Computed values

| crystal | space group | system | theory | remark | result | experiment |
|---|---|---|---|---|---|---|
| α-SnO | P4/nmm, #129 | 2D form, 1 layer | r²SCAN | - | electron affinity 2.37 eV | SnO (P4/nmm): electron affinity = 3.8 eV (printed film about 4 nm thick, UPS) |
| BaSr<sub>8</sub>Ca<sub>4</sub> | - | (100)-oriented slab, about 7 Å thick (on the ordered crystal's own axes), with Eu for the outermost Ca | GGA-PBEsol | - | average distance from each atom to its closest neighbor 3.964 Å; z<sub>max</sub> − z<sub>min</sub> of the atomic positions 6.929 Å; substituent–host nearest-neighbor distance in the film 4.011 Å | - |
| Sc<sub>2</sub>Cu<sub>2</sub>Zn<sub>3</sub> | C2/m, #12 | Al-on-Zn substitution (Al<sub>Zn</sub>) (12-fold site), 1 in 12 | GGA-PBEsol | - | substitution energy -0.21 eV | - |
| Ge<sub>3</sub>Si<sub>2</sub>C | I-4m2, #119 | (1 0 0) surface, 5.5 Å film, hydrogen-capped | GGA-PBEsol | - | calculated band-gap energy 0.39 eV | - |
| CaNi<sub>2</sub>Ga<sub>2</sub> | I4/mmm, #139 | - | rMS-RPBEl | - | DOS within ~0.2 eV of E<sub>F</sub> 0.578 states/eV per atom | - |
| TiFePt<sub>2</sub> | I4/mmm, #139 | (1 0 0) surface, 7.7 Å film | r²SCAN | doubtful | WF 4.55 eV | - |
| L12 ScGa<sub>3</sub> | Pm-3m, #221 | Zn-on-Ga substitution (Zn<sub>Ga</sub>), 1 in 24 | PET-MAD-S 1.6 (machine-learned potential) | - | substitution energy 0.08 eV | - |
| La<sub>4</sub>PdAg<sub>3</sub> | P4/mmm, #123 | (1 1 0) surface, 5.3 Å film | GGA-PBEsol | - | calculated band-gap energy 0.00 eV | - |
| Al<sub>2</sub>PSb | I-42d, #122 | - | HSE | - | average volume per atom 24.5 Å³/atom | - |
| MnGa<sub>3</sub> | P4<sub>2</sub>/mnm, #136 | - | MVS | - | net spin moment 0.25 Bohr magnetons per atom | - |
| ScRhAu<sub>2</sub> | P4/mmm, #123 | neutral missing Rh atom (v<sub>Rh</sub>), 32-atom cell | GGA-PBEsol | - | DOS within ~0.4 eV of E<sub>F</sub> 0.364 states/eV per atom | - |
| RhNiP | P-62m, #189 | (10-10) surface, 15.3 Å film | optB88-vdW | - | DOS within ~0.2 eV of E<sub>F</sub> 0.573 states/eV per atom | - |
| RuRh<sub>4</sub>Al<sub>5</sub> | P4/mmm, #123 | - | vdW-DF-cx | doubtful: it includes the strain energy of another functional's geometry | heat of formation -1.00 eV per atom | - |
| Ca4Mg | I4/m | neutral Mg vacancy, 25-atom cell | SG4 | - | DOS within ~0.4 eV of E<sub>F</sub> 1.191 states/eV per atom | - |
| TaNbMo<sub>2</sub>P<sub>4</sub> | P3m1, #156 | - | BEEF-vdW | - | DOS within ~0.4 eV of E<sub>F</sub> 0.415 states/eV per atom | - |
| Ni<sub>5</sub>GeAs<sub>2</sub> | Immm, #71 | (0 0 1) surface, 11.2 Å film | r²SCAN | - | surface energy 1.12 J m⁻² | - |
| RbKTlFeO<sub>4</sub> | I-4, #82 | - | N12 | not the ground state | bulk elastic modulus 44 GPa | - |
| CaSiN2 | I-42d | Sb substituting for Si, 1 in 16 | MACE-MPA-0 (machine-learned potential) | - | substitution energy 4.30 eV | - |
| chalcopyrite CuAlS<sub>2</sub> | - | - | revM06 | - | calculated widest DOS gap near the Fermi level E<sub>F</sub> 4.859 eV; calculated occupied-unoccupied gap 4.859 eV | band gap = 3.5 eV (chalcopyrite, direct) |
| Mo<sub>3</sub>Ni<sub>2</sub>N | P4<sub>1</sub>32, #213 | neutral missing Mo atom (v<sub>Mo</sub>), 24-atom cell, from the pure elements | DFT-LDA | doubtful: it includes the strain energy of another functional's geometry | formation energy E<sub>f</sub> 3.00 eV | - |
| Sr<sub>2</sub>ZrPbO<sub>6</sub> | R3, #146 | - | HSE | - | harmonic average of the effective mass of holes over crystal directions 0.960 m_e; highest Γ-point phonon frequency of the simulation cell 750.8 cm⁻¹ | - |
| Zr<sub>3</sub>TiAs<sub>4</sub> | P3m1, #156 | (11-20) surface, 3.7 Å film | r2SCAN+SOC | - | DOS within ~0.2 eV of E<sub>F</sub> 0.513 states/eV per atom | - |
| HoCu2In | #225 | (110) facet, film thickness 4.6 Å | r²SCAN | - | calculated band-gap energy 0.00 eV | - |
| Cr<sub>2</sub>ZrS<sub>4</sub> | C2/m, #12 | (0 0 1) surface, 5.4 Å film | GGA-PBEsol | - | DOS within ~0.2 eV of E<sub>F</sub> 0.543 states/eV per atom; spin polarization P close to the Fermi level 16.46 %; largest single-site spin moment (m<sub>max</sub>) 1.585 Bohr magnetons | - |
| Hf<sub>2</sub>CoAl<sub>8</sub> | P4/mmm, #123 | - | DFT-LDA | - | DOS within ~0.4 eV of E<sub>F</sub> 0.381 states/eV per atom | - |
| ScGa<sub>4</sub>Al<sub>3</sub>N<sub>8</sub> | Cm, #8 | - | GW (G0W0@r2SCAN) | - | calculated widest DOS gap near the Fermi level E<sub>F</sub> 4.194 eV; calculated occupied-unoccupied gap 4.194 eV | - |
| Ba<sub>2</sub>CoGe<sub>2</sub>O<sub>7</sub> | P-42<sub>1</sub>m, #113 | neutral H at an interstitial site (H<sub>i</sub>), 24-atom cell, from the pure elements | r2SCAN+rVV10 | doubtful: it includes the strain energy of another functional's geometry | formation energy E<sub>f</sub> 1.61 eV | - |
| PtOF2 | - | sheet | HSE | - | valence band maximum below the vacuum level 10.36 eV | - |
| Ta3ReS6Se2 | #8 | substitutional P on the Se site, 1/4 substitution | r2SCAN+D3(BJ) | - | substitution energy 1.51 eV | - |
| Fe<sub>9</sub>Se<sub>2</sub>S<sub>6</sub> | I4/mmm, #139 | - | SevenNet-l3i5 (machine-learned potential) | - | heat of formation -0.33 eV per atom | - |
| Ag<sub>2</sub>Zn<sub>3</sub>Ga<sub>2</sub> | C2/m, #12 | (1 0 0) surface, 4.3 Å film | DFT-LDA | doubtful | DOS within ~0.2 eV of E<sub>F</sub> 0.434 states/eV per atom | - |
| MgCo<sub>2</sub>P<sub>2</sub> | I4/mmm, #139 | - | GGA-PBEsol | - | DOS within ~0.4 eV of E<sub>F</sub> 0.556 states/eV per atom | - |